Simulation summary

Within r2SCAN+rVV10, yttrium-doped AlN, hexagonal BN-like polymorph with planarity enforced, 8.33% cation-site doping (epitaxially strained to the (0001) plane of the wurtzite phase at +1% biaxial strain, single Al<sub>44</sub>Y<sub>4</sub>N<sub>48</sub> SQS) (remark: not checked against measurements) is found to have a lattice parameter a of 3.198 angstrom and a lattice parameter c of 4.460 angstrom.
the gas-phase protolysis NbF5 + PH3 → Nb(PH2)F4 + HF was studied in ωB97X-D3(BJ), where its molar activation entropy from infinitely separated reactants along the singlet reaction path at 1 bar and 298 K equals -147.7 J/(mol K) and its ZPVE term in the enthalpy barrier for the singlet channel with respect to infinitely separated reactants equals -0.1 kJ mol⁻¹.
Within optB88-vdW//rev-vdW-DF2, CH<sub>2</sub>CH<sub>2</sub>OH adsorbate on Ru(0001) with a preadsorbed Me-amd density of 3.1 nm⁻² (1.59 nm² cell, Me-amd: N,N'-dimethylacetamidinate) (remark: the same calculation in rev-vdW-DF2 missed its lab check on clean surfaces) is found to have an E<sub>f</sub> [CH<sub>4</sub>(g)/H<sub>2</sub>O(g)/H<sub>2</sub>(g) reference] of 2.28 eV.
Within HSE06 on r2SCAN+rVV10 geometries, rock salt ZnO with Na on 8.33% of the cation sites and compensating vacancies on 4.17% of the O sites (stress-free, one quasi-random Zn44Na4O46 cell) (remark: this method missed its lab check) is found to have a theoretical band-gap energy (counting any defect levels) of 2.39 eV.
Within r2SCAN meta-GGA, P-site S at the 90° In-core Shockley partial in indium monophosphide (F-43m, #216) (Burgers vector 1/6⟨112⟩, line along ⟨110⟩, glide plane (111), core structure: glide set, with the double-period reconstruction, one defect per 16.7 Å of line) (remark: this method missed its lab check in Si; includes the potential of a charged line, which depends on the cell) is found to have a defect–dislocation interaction energy, attraction counted as positive, Fermi energy 0.54 eV above the valence band edge of 0.54 eV and a defect–dislocation interaction energy, attraction counted as positive, Fermi energy 1.03 eV above the valence band edge of 0.54 eV.
Within r2SCAN+rVV10 on rev-vdW-DF2 geometries, an ordered monolayer of the thiol C6H5F9S (R-SH → RS* + ½ H2, R = 1H,1H,2H,2H-perfluorohexyl) on bare Al(111) surface (remark: this kind of calculation missed its lab check) is found to have a grafting density giving the lowest per-molecule energy (of 2.42, 2.9 and 3.63) of 3.63 molecules/nm².
Within HSE06 hybrid DFT, substitutional N on the O site near the interface of Al<sub>2</sub>O<sub>3</sub> on Al<sub>0.25</sub>Ga<sub>0.75</sub>N(0001) (Ga-face (0001) Al<sub>0.25</sub>Ga<sub>0.75</sub>N/amorphous Al<sub>2</sub>O<sub>3</sub> interface 1, 1.0 Å on the a-Al<sub>2</sub>O<sub>3</sub> side, bonded to 2 Al + 1 Ga) (remark: one site in one model; a nearby site is lower; a lower state of another sort isn't counted; includes a wider rearrangement of the stack; not converged with the cell's size; this method missed its lab check) is found to have an effective correlation energy U for defect charge q = +3 of 0.21 eV and an effective correlation energy U for defect charge q = +2 of 0.84 eV.
Within LAK on r2SCAN geometries, an O atom (bonded to 3 In; 3.34 Å from the defect) at interstitial H (charge -1; as H on metal; nearest metals In at 1.8 Å, In at 2.8 Å, Zn at 2.9 Å, Ga at 3.2 Å and In at 3.2 Å) in amorphous 10:1:1 indium-gallium-zinc oxide (remark: such values missed their lab check; a learned potential made the glass; usually not the lowest form at this charge; includes a lasting rearrangement of the glass) is found to have a ¹⁷O C_Q of 4.76 MHz.
the aqueous cleavage of the Hf-O bond of Hf(OSiH3)2(OH)-OSiH3 (a cluster model of a silicate of Hf) by HCl (3 further explicit waters, etchant at 1 mol/L, its parts already together, a path on which the metal first binds the new group) was studied in B3LYP-D4/C-PCM (remark: this method missed its lab check; the metal has fewer neighbors than in many solids, so may react far more easily than its film; the metal may hold too few waters; ωB97M-V's barriers on metals are below measured ones; forms with a further bridge, which can be much lower, were left out), where its increase in Gibbs energy at 25 °C across the pair of points setting the barrier in ωB97M-V equals 81.1 kJ mol⁻¹.
N on O's site next to interstitial H in rutile GeO2 (P42/mnm) (charge 0, Cs symmetry, atom: the defect's H, with 1 N as neighbours) was studied in r2SCAN meta-GGA, where its ω<sub>E</sub> (stiffest axis, all other atoms clamped) equals 3305 cm-1, its single-atom vibrational frequency along the axis of intermediate stiffness with all other atoms frozen equals 1332 cm-1 and its Einstein wavenumber along the softest principal axis (all other atoms fixed) equals 1026 cm-1.
Al occupying Co sites at the coincidence-lattice interface of B20-structured CoSi(001) against Ti-terminated TiN(111) (1 solute per 1.15 nm², 6:15 surface unit cell match, twist angle 0°, TiN strain 1.5% and -2.4%) was studied in r2SCAN meta-GGA (remark: not checked against measurements; an idealized interface, with no sites tried inside the TiN; r2SCAN probably overstates its magnetism; the host has moments that may be an artifact; the interface was relaxed in a higher electronic state; the conductor would break within itself first), where its free-surface segregation energy (substitutional, bulk CoSi reference, solute on the CoSi fracture face, negative = binding) equals -1.34 eV.
An ordered monolayer of the carboxylic acid C8H8O2 (R-COOH → RCOO* + ½ H2, R = benzyl) on bare Rh(111) surface (packing density 4.6 molecules/nm², 2 per supercell) was studied in r2SCAN+rVV10 on rev-vdW-DF2 geometries (remark: not checked against measurements), where its energy of reaction per attached molecule starting from the unfunctionalised substrate and the gas (negative if downhill) equals -1.40 eV and its substrate work function before coating equals 5.25 eV.
O<sub>N</sub>-Si<sub>B</sub> in hexagonal boron nitride (at the measured lattice, charge +1, spin 1/2, about Cs symmetry, nucleus: B with 3 N at 1.44 to 1.46 Å, 3.13 Å from the atom with the most spin) was studied in PBEsol on HSE06 geometries, where its isotropic component of the boron-11 hyperfine interaction equals -0.30 MHz, its axial part b of the boron-11 hyperfine tensor (where A∥ = a + 2b) equals 1.11 MHz, its nuclear quadrupole coupling constant of ¹¹B equals 3.47 MHz and its Voronoi spin population of the atom equals 0.023 electrons.
an O vacancy filled by one H in amorphous Ga-Sn-Zn oxide, Ga:Sn:Zn atomic ratio 1:2:4 (mean over sites, E<sub>F</sub> = E<sub>CBM</sub>, vs. ½O<sub>2</sub> and ½H<sub>2</sub>) was studied in r2SCAN meta-GGA (remark: a learned potential made the glass; not checked against measurements; some of its traps are shallow in r2SCAN, and may ionise in a larger cell; at some sites another trap is over 1 eV lower), where its charged-state formation energy (q = -1) equals 4.31 eV.
Sn on C's site in Si2CN4 (Aea2) was studied in HSE06 hybrid DFT (remark: this charge state isn't settled), where its r<sub>min</sub>(Sn–N), charge state q = +2 equals 1.91 angstrom, its distance of the Sn atom from the lattice site, charge +2 equals 1.73 angstrom, its r<sub>min</sub>(Sn–N), charge state q = 0 equals 1.85 angstrom, its distance of the Sn atom from the lattice site, charge 0 equals 0.59 angstrom, its r<sub>min</sub>(Sn–N), charge state q = -1 equals 1.92 angstrom and its distance of the Sn atom from the lattice site, charge -1 equals 0.86 angstrom.
Within HSE06 hybrid DFT, Ga<sub>Zr</sub>-F<sub>i</sub> in monoclinic zirconium oxide (P2<sub>1</sub>/c, #14) (charge -1, spin 1/2, about C1 symmetry, nucleus: O with 1 O at 2.07 Å and 3 Zr at 2.22 to 2.27 Å, part of the defect and with the most spin) (remark: this charge is never the stable one) is found to have a principal component of A(¹⁷O) with the smallest absolute value of 44.0 MHz, a ¹⁷O A-tensor eigenvalue of intermediate magnitude of 44.6 MHz, a principal component of A(¹⁷O) with the largest absolute value of -256 MHz and a core-polarization contribution to the ¹⁷O isotropic hyperfine coupling constant of 87.4 MHz.
the gas-phase dissociation CoFCl(tmeda)⁺ → CoFCl + tmeda⁺ (tmeda: tetramethylethylenediamine) was studied in ωB97M-V//ωB97X-D3(BJ) (remark: not checked against measurements), where its ΔE<sub>diss</sub>(0 K) equals 1.81 eV.
Within r2SCAN-D4/SMD//B3LYP-D4 with no outer waters, the aqueous conversion of [Cu(C6H12NO4)(H2O)2]⁺ (distorted octahedral, doublet, ligand bound by 2 alcohol OH, 1 amine N and 1 carboxyl O, protonated at coordinated alcohol O ×2) to [Cu(C6H12NO4)(H2O)]⁺ (square pyramidal, doublet, ligand bound by 2 alcohol OH, 1 amine N and 1 carboxyl O, protonated at coordinated alcohol O ×2) (balanced by liquid water; ligand, in any protonation state: bicinate) (remark: not checked against measurements) is found to have a standard-state Gibbs free energy change (25 °C) of 0.6 kJ mol⁻¹.
gaseous RuHCl3 (name: trichlorohydridoruthenium) was studied in binary-encounter-Bethe (BEB) theory on G0W0 levels//ωB97X-D3(BJ) (remark: not checked against measurements; a ground state's spin is unsure), where its total electron ionization (EI) cross-section maximum equals 16.1 Å² and its electron energy at which the ionization cross section peaks equals 72 eV.
α-Ga<sub>2</sub>O<sub>3</sub> (R-3c) doped with Cl on 4.17% of the O sites (2.6×10²¹ cm⁻³) (periodically repeated neutral dopants, lattice constants fixed at the undoped r2SCAN values, no SOC) was studied in TASK on r2SCAN geometries (remark: not checked against measurements), where its VBM energy of the doped crystal relative to the pristine VBM, after alignment at the host cores equals -0.028 eV, its unfolded weight at the valence band edge E<sub>v</sub> equals 93 %, its projection of the VBM state onto Cl equals 3.1 %, its energy shift of the bottom of the conduction band on doping, with the cores of the host atoms lined up equals -0.027 eV, its Bloch spectral weight of the CB edge equals 97 % and its Cl-projected weight of the conduction-band edge equals 1.8 %.
An O atom (bonded to 2 Ga and 1 Zn; 2.81 Å from the defect) at interstitial H (charge -1; as H on metal; nearest metals Ga at 1.5 Å, Zn at 2.1 Å, Ga at 2.5 Å, Ga at 2.8 Å and Ga at 2.9 Å) in a-Ga-Zn-O (cation ratio Ga:Zn = 5:1) was studied in LAK on r2SCAN geometries (remark: such values missed their lab check; a learned potential made the glass; usually not the lowest form at this charge), where its ¹⁷O C_Q equals 5.59 MHz.
The ligand transfer F* + CH3COOH → CH3COO* + HF, which hands CH3COO to a top Hf atom (originally bonded to 5 F and 3 O) on F-terminated m-HfO<sub>2</sub>(-111) (18.3 F nm⁻²) (1.31 nm^2 surface supercell) was studied in HSE06-D3(BJ)//r2SCAN+rVV10 (remark: r2SCAN+rVV10 missed its lab check on barriers; a lower path may exist; other bonds change too; the saddle may be that of another motion; the starting site has a lower form; the surface is metastable, as it has a lower form), where its intrinsic barrier from the adsorbed state equals 1.79 eV, its transition-state energy relative to the separated reactants equals 0.30 eV and its E<sub>a</sub>,rev (from the adsorbed products) equals 0.84 eV.
Within HSE06 on r2SCAN geometries, an O atom (bonded to 1 In, 1 Ga and 1 Zn; 3.34 Å from the defect) at interstitial H (charge -1; as a hydroxyl; nearest metals Zn at 2.4 Å, Zn at 2.4 Å, Ga at 2.6 Å, In at 2.7 Å and Ga at 3.0 Å) in amorphous 1:3:6 indium-gallium-zinc oxide (remark: such values missed their lab check; a learned potential made the glass; metals trap two of the electrons, and in HSE06 such forms are almost never as stable as charge +1; includes a lasting rearrangement of the glass) is found to have a ¹⁷O C_Q of 4.75 MHz.
Within r2SCAN ΔSCF on r2SCAN+rVV10 geometries, a surface O atom (bonded to H and 2 Al, and to Ga of the adsorbate; 0.1 Å above the adsorbate-free surface's top heavy atom) beside the adsorbed product of the step O-H* + O-GaMe2* → (O)2GaMe* + CH4 (earlier: GaMe3 binds at O-H and loses Me as CH4) on hydroxyl-terminated α-Al<sub>2</sub>O<sub>3</sub>(0001) at a bridging OH coverage of 15.3 nm⁻² (surface coverage 0.73 nm⁻²) (remark: its lab check passed, but had no case like this; the product may have lower forms) is found to have an O 1s BE (vs. E<sub>vac</sub> of the adsorbate-free surface, one-point calibration to experiment) of 536.98 eV, an O 1s BE shift from the substrate signal of 2.74 eV, an initial-state term of ΔE<sub>B</sub>(O 1s) relative to the substrate line of 2.14 eV and a final-state contribution to the O 1s core-level shift relative to the substrate peak of 0.60 eV.